Computed values

PdF4 (Fdd2) was studied in r2SCAN, where its Raman shift of the strongest line equals 536 cm⁻¹, its percent of the area under the Raman spectrum due to the strongest band equals 32, its absolute Raman scattering efficiency of the strongest line equals 2500 ×10⁻⁹ per cm per sr, its spectrally integrated Raman efficiency (all bands) equals 7900 ×10⁻⁹ per cm per sr and its average electronic dielectric constant equals 4.04.